Formula	Symmetry	System	Functional	Result
WMo<sub>2</sub>	#69	-	vdW-DF2	density of electronic states g(E) within roughly 0.2 eV on either side of the Fermi level 0.647 states/eV per atom; average Fermi velocity 6.609 10⁵ m/s
ZrTi<sub>2</sub>TaN<sub>4</sub>	#10	-	OFR2	density of electronic states g(E) within roughly 0.2 eV on either side of the Fermi level 0.424 states/eV per atom
PtIr2	P-3m1	-	LDA	density of electronic states g(E) within roughly 0.2 eV on either side of the Fermi level 1.107 states/eV per atom; average Fermi velocity 5.083 10⁵ m/s
Ti3Zn2Al	P4/mmm	-	LDA (VWN)	density of electronic states g(E) within roughly 0.2 eV on either side of the Fermi level 1.011 states/eV per atom
MoPdNi<sub>2</sub>Ge<sub>2</sub>	#99	-	SCAN	density of electronic states g(E) within roughly 0.2 eV on either side of the Fermi level 0.789 states/eV per atom
HfMoSe3Te	P3m1, No. 156	-	rSCAN	density of electronic states g(E) within roughly 0.2 eV on either side of the Fermi level 0.286 states/eV per atom
ordered Si<sub>0.5</sub>Sn<sub>0.5</sub>	#8	-	r2SCAN	density of electronic states g(E) within roughly 0.2 eV on either side of the Fermi level 0.374 states/eV per atom
AlScZr2	P4mm	-	r2SCAN	density of electronic states g(E) within roughly 0.2 eV on either side of the Fermi level 0.875 states/eV per atom; average Fermi velocity 2.902 10⁵ m/s; free-carrier plasma energy averaged over all directions 3.661 eV; intraband plasma energy for polarisation parallel to the basal plane 4.101 eV; ω<sub>p</sub> ∥ c 2.565 eV; ⟨ρλ⟩ (orientational average) 13.51 10⁻¹⁶ Ω m²
Ru<sub>2</sub>Co<sub>2</sub>Ni	#10	(001) biaxial strain, ε = -1%	PBEsol+SOC	density of electronic states g(E) within roughly 0.2 eV on either side of the Fermi level 1.312 states/eV per atom; largest local spin magnetic moment μ<sub>spin</sub> 1.728 μB; maximum absolute local orbital moment 0.082 μB
PtCuAl<sub>2</sub>	#187	-	PBEsol	density of electronic states g(E) within roughly 0.2 eV on either side of the Fermi level 0.335 states/eV per atom; G<sub>VRH</sub> 51.88 GPa; VRH-averaged elastic modulus E 139.4 GPa; elastic modulus C<sub>11</sub> 190.3 GPa; elastic modulus C<sub>12</sub> 114.2 GPa; elastic modulus C<sub>13</sub> 115.3 GPa
Y<sub>3</sub>HfZn<sub>4</sub>	#123	lattice parameters set to Sc<sub>3</sub>HfZn<sub>4</sub> values	r²SCAN+SOC	density of electronic states g(E) within roughly 0.2 eV on either side of the Fermi level 0.846 states/eV per atom
Na2CuSiS2Se2	Fmm2	-	r2SCAN	density of electronic states g(E) within roughly 0.2 eV on either side of the Fermi level 0.686 states/eV per atom